Computed values

FeN4 in P-1 was studied in PBEsol+SOC, where its net magnetization equals 0.0 μB/atom.